Simulation summary

Q: What does LAK with a full core hole on r2SCAN geometries give for an O atom (of a hydroxyl; neighbours Zn at 2.05 Å (which has 4 O), In at 2.16 Å (6 O), In at 2.57 Å (6 O); H at 0.968 Å; 0.97 Å from the defect) at interstitial H (charge +1; as a hydroxyl; nearest metals Zn at 2.4 Å, In at 2.6 Å, In at 2.7 Å, Ga at 2.9 Å and In at 3.4 Å) in amorphous InGaZnO4 of low density (5.53 g/cm³) (1 eV broadening, energy scale calibrated to ZnO's measured peak) (remark: such values missed their lab check; a learned potential made the glass; includes a lasting rearrangement of the glass)?
A: The rising-edge energy at 0.25 Mb in the O K-edge absorption spectrum is 532.99 eV, the centroid energy of the O K-edge absorption spectrum between 528 and 548 eV is 539.24 eV, the energy of the 1st of 3 peaks in the oxygen K-edge X-ray absorption spectrum is 535.4 eV, the energy of the 2nd of 3 peaks in the O K-edge XANES is 540.4 eV and the oxygen K-edge NEXAFS peak position (3rd peak out of 3) is 542.6 eV.

Task: estimate the LAK with a full core hole on r2SCAN geometries result for an O atom (neighbours Ga at 1.77 Å (which has 4 O), Ga at 1.79 Å (4 O)) in a-InGaO (In:Ga = 1:1) (defect-free, melt-quenched sample 8, broadened by 1 eV, energy scale aligned to the experimental peak of ZnO) (remark: such values missed their lab check; a learned potential made the glass).
Answer: rising-edge energy at 0.25 Mb in the O K-edge absorption spectrum 531.73 eV, centroid energy of the O K-edge absorption spectrum between 528 and 548 eV 538.51 eV, energy of the 1st of 2 peaks in the oxygen K-edge X-ray absorption spectrum 536.0 eV and energy of the 2nd of 2 peaks in the O K-edge XANES 539.5 eV

Task: estimate the r2SCAN with half a core hole result for an O atom (neighbours Ga at 1.86 Å (which has 4 O), In at 2.10 Å (5 O), In at 2.14 Å (6 O)) in a-InGaO (In:Ga = 2:1) (defect-free, melt-quenched sample 8, broadened by 1 eV, energy scale aligned to the experimental peak of ZnO) (remark: such values missed their lab check; a learned potential made the glass).
Answer: rising-edge energy at 0.25 Mb in the O K-edge absorption spectrum 531.91 eV, centroid energy of the O K-edge absorption spectrum between 528 and 548 eV 538.63 eV, energy of the 1st of 3 peaks in the oxygen K-edge X-ray absorption spectrum 534.2 eV, energy of the 2nd of 3 peaks in the O K-edge XANES 539.1 eV and oxygen K-edge NEXAFS peak position (3rd peak out of 3) 545.9 eV

Task: estimate the r2SCAN with half a core hole result for an O atom (neighbours Ga at 1.84 Å (which has 4 O), Zn at 2.00 Å (5 O), Zn at 2.05 Å (4 O), Ga at 2.14 Å (5 O)) in amorphous oxide with a metal composition of In:Ga:Zn = 2:1:3 (defect-free, melt-quenched sample 7, broadened by 1 eV, energy scale aligned to the experimental peak of ZnO) (remark: such values missed their lab check; a learned potential made the glass).
Answer: rising-edge energy at 0.25 Mb in the O K-edge absorption spectrum 531.80 eV, centroid energy of the O K-edge absorption spectrum between 528 and 548 eV 539.17 eV, energy of the 1st of 3 peaks in the oxygen K-edge X-ray absorption spectrum 533.5 eV, energy of the 2nd of 3 peaks in the O K-edge XANES 536.1 eV and oxygen K-edge NEXAFS peak position (3rd peak out of 3) 539.1 eV

Task: estimate the r2SCAN with half a core hole result for an O atom (neighbours Zn at 1.97 Å (which has 4 O), Zn at 2.07 Å (5 O), In at 2.08 Å (5 O), In at 2.29 Å (5 O); 2.93 Å from the defect) at an O vacancy (charge 0; the missing O was bonded to 1 In and 3 Zn; nearest metals Zn at 1.7 Å, Zn at 1.8 Å, In at 2.2 Å, Zn at 2.7 Å and In at 3.0 Å) in a-InZnO (In:Zn = 1:2) (broadened by 1 eV, energy scale aligned to the experimental peak of ZnO) (remark: such values missed their lab check; a learned potential made the glass; it may ionize in a larger cell; includes a lasting rearrangement of the glass).
Answer: rising-edge energy at 0.25 Mb in the O K-edge absorption spectrum 530.77 eV, centroid energy of the O K-edge absorption spectrum between 528 and 548 eV 538.29 eV, energy of the 1st of 2 peaks in the oxygen K-edge X-ray absorption spectrum 532.1 eV and energy of the 2nd of 2 peaks in the O K-edge XANES 537.4 eV

Q: What does r2SCAN with half a core hole give for an O atom (neighbours Ga at 1.83 Å (which has 4 O), Ga at 1.88 Å (5 O), Ga at 1.95 Å (5 O)) in amorphous oxide with a metal composition of In:Ga:Zn = 1:4:1 (defect-free, melt-quenched sample 4, broadened by 1 eV, energy scale aligned to the experimental peak of ZnO) (remark: such values missed their lab check; a learned potential made the glass)?
A: The rising-edge energy at 0.25 Mb in the O K-edge absorption spectrum is 532.56 eV, the centroid energy of the O K-edge absorption spectrum between 528 and 548 eV is 539.87 eV, the energy of the 1st of 2 peaks in the oxygen K-edge X-ray absorption spectrum is 534.3 eV and the energy of the 2nd of 2 peaks in the O K-edge XANES is 541.2 eV.

Task: estimate the r2SCAN with half a core hole result for an O atom (neighbours In at 2.11 Å (which has 5 O), In at 2.16 Å (5 O), In at 2.19 Å (6 O), In at 2.31 Å (6 O); 2.42 Å from the defect) at an O vacancy (charge 0; the missing O was bonded to 4 In; nearest metals In at 2.0 Å, In at 2.0 Å, In at 2.5 Å, In at 2.6 Å and In at 3.3 Å) in a-InZnO (In:Zn = 2:1) (broadened by 1 eV, energy scale aligned to the experimental peak of ZnO) (remark: such values missed their lab check; a learned potential made the glass; it may ionize in a larger cell; includes a lasting rearrangement of the glass).
Answer: rising-edge energy at 0.25 Mb in the O K-edge absorption spectrum 531.09 eV, centroid energy of the O K-edge absorption spectrum between 528 and 548 eV 538.11 eV, energy of the 1st of 3 peaks in the oxygen K-edge X-ray absorption spectrum 533.0 eV, energy of the 2nd of 3 peaks in the O K-edge XANES 537.0 eV and oxygen K-edge NEXAFS peak position (3rd peak out of 3) 539.6 eV